## CaAgAs [P-62m], (11-22) surface
DFT (r2SCAN) results
surface energy γ: 0.91 J/m^2

## K2PdBi2 [Cmcm], (130) surface
r2SCAN+rVV10 results
remark: may be polar
surface energy γ: 0.41 J/m^2

## cubic CeS [Fm-3m], (100) slab
DFT (r2SCAN) results
surface energy γ: 0.74 J/m^2

## Ba6PtAg [P-31c], (10-10) surface
DFT (r2SCAN) results
surface energy γ: 0.34 J/m^2

## orthorhombic LuWN2 [Pnma], (112) slab
r2SCAN+rVV10 results
surface energy γ: 2.42 J/m^2

## tetragonal HgCd4Te5 [I-4], (312) slab
DFT (r2SCAN) results
surface energy γ: 0.25 J/m^2

## SrCaYRuO6 [Pc], (010) surface
DFT (r2SCAN) results
surface energy γ: 1.30 J/m^2

## RaF2 [Fm-3m], (111) surface
r2SCAN+rVV10 results
surface energy γ: 0.40 J/m^2

## orthorhombic HoNiCu4 [Cmmm], (100) slab, no spin
DFT (r2SCAN) results
surface energy γ: 1.68 J/m^2

## orthorhombic MoCoB [Pnma], (102) slab, no spin
DFT (r2SCAN) results
surface energy γ: 3.83 J/m^2

## C1b MnAuSn, (310) slab
DFT (r2SCAN) results
surface energy γ: 1.10 J/m^2

## tetragonal AgIn5Te8 [P-42m], (001) slab
DFT (r2SCAN) results
surface energy γ: 0.17 J/m^2

## tetragonal Ba5Bi2O2 [P4/mmm], (110) slab
r2SCAN+rVV10 results
surface energy γ: 0.63 J/m^2

## tetragonal MnCo2Al4 [P4/mmm], (100) slab
DFT (r2SCAN) results
surface energy γ: 1.95 J/m^2

## SrHg2In2 [I4/mmm], (112) surface
DFT (r2SCAN) results
surface energy γ: 0.50 J/m^2

## orthorhombic La3B2N4 [Immm], (121) slab
DFT (r2SCAN) results
surface energy γ: 1.10 J/m^2